Computed values

Au4Cu4Ge [I4/mmm]
functional: PBEsol
N(E) within ~0.2 eV of EF: 0.311 states/eV per atom

Co7In [Fm-3m], at a pressure of 5 GPa
functional: r²SCAN
N(E) within ~0.2 eV of EF: 0.787 states/eV per atom
spin polarisation in the vicinity of the Fermi level: -66.63 %
highest spin magnetic moment among all atomic sites: 1.938 Bohr magnetons